Computed values

bare monoclinic HfO2(001), O atom (bonded to H and O, and to Hf of the surface) of intact adsorbed H2O2, coverage 0.95 per nm² / r²SCAN+rVV10 (remark: the surface is metastable, as it has a lower form; at best metastable, as a reacted form is lower; a bond of the surface opens) / internuclear distance of the oxygen-hydrogen bond 0.97 angstrom / d_O-O 1.45 angstrom / O–Hf(surf) bond length 2.19 angstrom / height above the topmost non-hydrogen atom of the adsorbate-free surface 1.1 angstrom
OH-terminated bixbyite In$_2$O$_3$(111) with a bridging OH density of 3.4 nm⁻², surface O atom (bonded to H and In, and to Si of the adsorbate; 0.8 Å above the adsorbate-free surface's top heavy atom) beside the adsorbed product of the step O-H* + Si2Cl6 → O-Si(SiCl3)Cl2* + HCl (SiCl3 = trichlorosilyl), coverage 0.56 per nm² / r²SCAN+rVV10 (remark: the product may have lower forms) / internuclear distance of the oxygen-hydrogen bond 0.97 angstrom / internuclear distance of the oxygen-indium bond 2.21 angstrom / O–Si(ads) bond length 1.83 angstrom
hydroxylated m-ZrO$_2$(-111) at a bridging OH coverage of 4.5 nm⁻², surface O atom (bonded to H and 2 Zr, and to Hf of the adsorbate; 0.2 Å below the adsorbate-free surface's top heavy atom) beside the adsorbed product of the step O-H* + O-HfCl3* → (O)2HfCl2* + HCl (earlier: HfCl4 binds at O-H and loses Cl as HCl), coverage 0.75 per nm² / r²SCAN+rVV10 (remark: the product may have lower forms) / internuclear distance of the oxygen-hydrogen bond 0.97 angstrom / minimum O–Zr bond length 2.19 angstrom / longest O-Zr bond distance 2.57 angstrom / O–Hf(ads) bond length 2.31 angstrom
hydroxylated wurtzite ZnO(0001) (5.6 bridging OH/nm²), surface O atom (bonded to H and Zn, and to B of the adsorbate; donating an H bond to O; 0.6 Å above the adsorbate-free surface's top heavy atom) beside intact adsorbed BF3, coverage 0.92 per nm² / r²SCAN+rVV10 (remark: the slab has an unscreened polarization field; a bond of the surface opens) / internuclear distance of the oxygen-hydrogen bond 1.04 angstrom / internuclear distance of the oxygen-zinc bond 1.99 angstrom / O–B(ads) bond length 1.43 angstrom / H···O hydrogen-bond length (as donor) 1.49 angstrom
hydroxyl-terminated α-Al$_2$O$_3$(0001) at a bridging OH coverage of 15.3 nm⁻², surface O atom (bonded to H and 2 Al, and to Al of the adsorbate; level with the adsorbate-free surface's top heavy atom; one of 2 alike) beside the adsorbed product of the step O-H* + Al(OiPr)3 → O-Al(OiPr)2* + iPrOH, coverage 0.73 per nm² / r²SCAN+rVV10 (remark: the product may have lower forms) / internuclear distance of the oxygen-hydrogen bond 0.97 angstrom / minimum O–Al bond length 1.86 angstrom / longest O-Al bond distance 2.10 angstrom / O–Al(ads) bond length 2.00 angstrom
hydroxylated anatase TiO$_2$(001) surface (4.7 terminal OH/nm²), surface O atom (bonded to H and Ti, and to Ti of the adsorbate; donating an H bond to O; 0.3 Å below the adsorbate-free surface's top heavy atom) beside the adsorbed product of the step O-TiF3* + H2O → O-TiF2(OH)* + HF (earlier: TiF4 binds at O-H and loses F as HF), coverage 0.78 per nm² / r²SCAN+rVV10 (remark: the real surface's full reconstruction is left out; the product may have lower forms) / internuclear distance of the oxygen-hydrogen bond 0.99 angstrom / internuclear distance of the oxygen-titanium bond 1.95 angstrom / O–Ti(ads) bond length 2.00 angstrom / H···O hydrogen-bond length (as donor) 1.62 angstrom
α-quartz SiO$_2$(10-10) surface with vicinal silanols at 7.6 per square nanometre, surface O atom (bonded to H and Si, and to Hf of the adsorbate; donating an H bond to O; level with the adsorbate-free surface's top heavy atom) beside intact adsorbed HfCl4, coverage 0.76 per nm² / r²SCAN+rVV10 / internuclear distance of the oxygen-hydrogen bond 1.01 angstrom / internuclear distance of the oxygen-silicon bond 1.65 angstrom / O–Hf(ads) bond length 2.29 angstrom / H···O hydrogen-bond length (as donor) 1.55 angstrom
Ge(100)-(2×1) slab with one OH at the same end of every dimer in a row and one H at the opposite end, surface O atom (bonded to H, and to Hf of the adsorbate; 0.2 Å below the adsorbate-free surface's top heavy atom) beside reacted Hf(NMe2)4 (turned into C8H26HfN4O (with H2O from the slab, on Ge and O)), coverage 0.78 per nm² / r²SCAN+rVV10 (remark: other products may be lower) / internuclear distance of the oxygen-hydrogen bond 0.96 angstrom / O–Hf(ads) bond length 2.04 angstrom
clean β-Si$_3$N$_4$(0001) surface, O atom (in OH; bonded to H, and to Si of the surface; donating an H bond to N; one of 2 alike) of reacted H2O2 (split into 2 × OH (on Si)), coverage 0.67 per nm² / r²SCAN+rVV10 (remark: the surface is metastable, as it has a lower form; other products may be lower) / internuclear distance of the oxygen-hydrogen bond 0.98 angstrom / O–Si(surf) bond length 1.60 angstrom / H···N hydrogen-bond length (as donor) 1.90 angstrom / height above the topmost non-hydrogen atom of the adsorbate-free surface 1.1 angstrom